C<sub>22</sub>H<sub>13</sub>F (P2<sub>1</sub>) by r²SCAN+rVV10 => electron density of states mass 4.2 m_e, effective density of conduction states at 300 K 2.2e+20 per cm³, distance to the next conduction band 0.05 eV, hole mass 7.6 m_e, hole density of states mass 9.5 m_e, effective density of valence states at 300 K 7.4e+20 per cm³
AlGe<sub>3</sub>Sr<sub>4</sub> (Pmm2) by r2SCAN => bulk modulus 40 GPa
Ca2NiRuO6 (C2/m) by r²SCAN+U => states at the Fermi level per eV per atom of its element (Ca 3d) 0.061, states at the Fermi level per eV per atom of its element (Ni 3d) 0.16, states at the Fermi level per eV per atom of its element (Ru 4d) 1.65, states at the Fermi level per eV per atom of its element (O 2p) 0.44
NpO<sub>6</sub>Rb<sub>5</sub> (C2/m) by r2SCAN => hole mass (at 2° from [101]) 3.3 m_e, hole mass (along b) 4.3 m_e, hole mass (at 4° from [10−1]) 6.9 m_e
Au<sub>4</sub>HfMn (P4/mmm) by r2SCAN => interband ε2 (0.5 eV) 28, interband ε2 (0.75 eV) 27, interband ε2 (1 eV) 25, interband ε2 (1.25 eV) 21, interband ε2 (1.5 eV) 18, interband ε2 (2 eV) 17
Au<sub>10</sub>Mg<sub>6</sub>Zn (P-31m) by r2SCAN => mean Bader basin volume (Mg) 5.6 Å³, mean Bader basin volume (Au) 25.3 Å³, mean Bader basin volume (Zn) 14.3 Å³
NaGaTeO5 (C2/c) by r2SCAN => volume 12.4 Å³/atom
C<sub>12</sub>H<sub>11</sub>N<sub>3</sub>OS (P-1) by r²SCAN+rVV10 => calculated least direct gap 2.43 eV